Within r2SCAN, LaNi4Sb2 (P42/mnm) is found to have an EFG tensor eigenvalue Vzz for La of 4.19 ×10²¹ V/m², a (Vxx − Vyy)/Vzz at the La site of 0.75, an absolute value of the nuclear quadrupole coupling constant of lanthanum of 20.9 MHz, a highest ν_NQR(La) of 4.20 MHz, an EFG tensor eigenvalue Vzz for Ni of -2.13 ×10²¹ V/m² and a (Vxx − Vyy)/Vzz at the Ni site of 0.42. Within r2SCAN+rVV10, La2MgNiBi (P4/mmm) is found to have an EFG tensor eigenvalue Vzz for Bi of -3.24 ×10²¹ V/m², a (Vxx − Vyy)/Vzz at the Bi site of 0.00, an absolute value of the nuclear quadrupole coupling constant of bismuth of 33.1 MHz and a highest ν_NQR(Bi) of 5.51 MHz. Within r2SCAN, FrLiBeF4 (P21/c) is found to have an EFG tensor eigenvalue Vzz for Fr of 6.04 ×10²¹ V/m², a (Vxx − Vyy)/Vzz at the Fr site of 0.28, an EFG tensor eigenvalue Vzz for Li of 0.013 ×10²¹ V/m², a (Vxx − Vyy)/Vzz at the Li site of 0.78, an absolute value of the nuclear quadrupole coupling constant of lithium of 0.012 MHz and a highest ν_NQR(Li) of 0.007 MHz. Within r2SCAN, Ca2PtZn6 (P-3m1) is found to have an EFG tensor eigenvalue Vzz for Ca of 0.94 ×10²¹ V/m², a (Vxx − Vyy)/Vzz at the Ca site of 0.00, an absolute value of the nuclear quadrupole coupling constant of calcium of 0.932 MHz, a highest ν_NQR(Ca) of 0.200 MHz, an EFG tensor eigenvalue Vzz for Zn of -3.47 ×10²¹ V/m² and a (Vxx − Vyy)/Vzz at the Zn site of 0.76. YScGeO5 (C2/c) was studied in r2SCAN, where its EFG tensor eigenvalue Vzz for Ge equals 3.08 ×10²¹ V/m², its (Vxx − Vyy)/Vzz at the Ge site equals 0.57, its absolute value of the nuclear quadrupole coupling constant of germanium equals 14.6 MHz and its highest ν_NQR(Ge) equals 2.37 MHz. Hf2TaAl (P4/mmm) was studied in r2SCAN, where its EFG tensor eigenvalue Vzz for Hf equals 2.66 ×10²¹ V/m², its (Vxx − Vyy)/Vzz at the Hf site equals 0.00, its absolute value of the nuclear quadrupole coupling constant of hafnium equals 216 MHz, its highest ν_NQR(Hf) equals 46.4 MHz, its EFG tensor eigenvalue Vzz for Ta equals 20.8 ×10²¹ V/m² and its (Vxx − Vyy)/Vzz at the Ta site equals 0.00. Within r2SCAN, hexagonal Laves phase VBe2 is found to have an EFG tensor eigenvalue Vzz for V of -1.94 ×10²¹ V/m², a (Vxx − Vyy)/Vzz at the V site of 0.00, an absolute value of the nuclear quadrupole coupling constant of vanadium of 2.44 MHz and a highest ν_NQR(V) of 0.524 MHz. La4IrIn2 (C2/m) was studied in r2SCAN, where its EFG tensor eigenvalue Vzz for In equals 8.62 ×10²¹ V/m², its (Vxx − Vyy)/Vzz at the In site equals 0.34, its absolute value of the nuclear quadrupole coupling constant of indium equals 161 MHz and its highest ν_NQR(In) equals 26.6 MHz. Ta3V3Rh2 (R32) was studied in r2SCAN, where its EFG tensor eigenvalue Vzz for Ta equals 22.5 ×10²¹ V/m², its (Vxx − Vyy)/Vzz at the Ta site equals 0.02, its absolute value of the nuclear quadrupole coupling constant of tantalum equals 1722 MHz, its highest ν_NQR(Ta) equals 369 MHz, its EFG tensor eigenvalue Vzz for V equals 0.52 ×10²¹ V/m² and its (Vxx − Vyy)/Vzz at the V site equals 0.38. Ir3PtB3 (R-3) was studied in r2SCAN, where its EFG tensor eigenvalue Vzz for B equals 1.04 ×10²¹ V/m², its (Vxx − Vyy)/Vzz at the B site equals 0.45, its absolute value of the nuclear quadrupole coupling constant of boron equals 1.02 MHz and its highest ν_NQR(B) equals 0.529 MHz. Co2AuTa4Se12 (C2/m) was studied in r2SCAN+rVV10, where its EFG tensor eigenvalue Vzz for Co equals -5.51 ×10²¹ V/m², its (Vxx − Vyy)/Vzz at the Co site equals 0.44, its absolute value of the nuclear quadrupole coupling constant of cobalt equals 55.9 MHz and its highest ν_NQR(Co) equals 11.7 MHz. V12CrSi3 (Pmmm) was studied in r2SCAN, where its EFG tensor eigenvalue Vzz for Cr equals -1.01 ×10²¹ V/m², its (Vxx − Vyy)/Vzz at the Cr site equals 0.05, its absolute value of the nuclear quadrupole coupling constant of chromium equals 3.65 MHz and its highest ν_NQR(Cr) equals 1.82 MHz. Within r2SCAN, Pt3Pb2Se2 (Cmcm) is found to have an EFG tensor eigenvalue Vzz for Se of -5.78 ×10²¹ V/m² and a (Vxx − Vyy)/Vzz at the Se site of 0.60. Within r2SCAN, BaAg4In4 (P42/nmc) is found to have an EFG tensor eigenvalue Vzz for Ba of -1.84 ×10²¹ V/m², a (Vxx − Vyy)/Vzz at the Ba site of 0.00, an absolute value of the nuclear quadrupole coupling constant of barium of 10.5 MHz, a highest ν_NQR(Ba) of 5.26 MHz, an EFG tensor eigenvalue Vzz for Ag of -3.90 ×10²¹ V/m² and a (Vxx − Vyy)/Vzz at the Ag site of 0.31. C18H30N12NiO8S6 (P-1) was studied in r2SCAN+rVV10, where its EFG tensor eigenvalue Vzz for Ni equals -17.7 ×10²¹ V/m², its (Vxx − Vyy)/Vzz at the Ni site equals 0.39, its absolute value of the nuclear quadrupole coupling constant of nickel equals 69.4 MHz and its highest ν_NQR(Ni) equals 35.5 MHz. Within r2SCAN, CdPdF4 (I4/mcm) is found to have an EFG tensor eigenvalue Vzz for Cd of 4.11 ×10²¹ V/m², a (Vxx − Vyy)/Vzz at the Cd site of 0.00, an EFG tensor eigenvalue Vzz for F of 12.0 ×10²¹ V/m² and a (Vxx − Vyy)/Vzz at the F site of 0.72.